Calculations on Hf2PS2 in C2/m with r²SCAN+D3(BJ) yield a density of states within about 0.4 eV of the Fermi level of 0.281 states/eV per atom.
Calculations on Cu3NiTe4 in P-43m with HSEsol yield a calculated band gap of 0.00 eV.
Calculations on a neutral vacant Te site (Va(Te)) (next to 2 Hg and 2 Mg) in MgHg3Se2Te2 in Pmm2 (32-atom cell, from the pure elements) with PET-OMAD-S (machine-learned potential) yield a formation energy of 1.71 eV.
Calculations on MnFe5 in P1 with PBEsol yield a calculated band gap of 0.00 eV.